Simulation summary

hexagonal YMgZn (#189), after r2SCAN structural relaxation by DFT-HSE06 → average carrier speed at the Fermi level 4.80 ×10⁵ m/s
CaBe2Ge2-type SrPt2As2, after r2SCAN structural relaxation by DFT-r2SCAN → average carrier speed at the Fermi level 5.54 ×10⁵ m/s
orthorhombic NbVP (#62), r2SCAN-optimized geometry with lattice parameters b < a < c by DFT-PBEsol → average carrier speed at the Fermi level 3.75 ×10⁵ m/s
orthorhombic Y3Ge5, r2SCAN-optimized geometry with lattice parameters a < c < b by LAK → average carrier speed at the Fermi level 4.55 ×10⁵ m/s
cubic Y4PdGa12 (#229), after r2SCAN structural relaxation by DFT-r2SCAN → average carrier speed at the Fermi level 6.96 ×10⁵ m/s
orthorhombic YCoAl2 (#63), r2SCAN-optimized geometry with lattice parameters a < c < b by DFT-PBEsol → average carrier speed at the Fermi level 3.45 ×10⁵ m/s
Zr5AlSb3 (P63/mcm), r2SCAN structure by LAK → average carrier speed at the Fermi level 3.44 ×10⁵ m/s
tetragonal LuB2C2 (#127), after r2SCAN structural relaxation by LAK → average carrier speed at the Fermi level 8.84 ×10⁵ m/s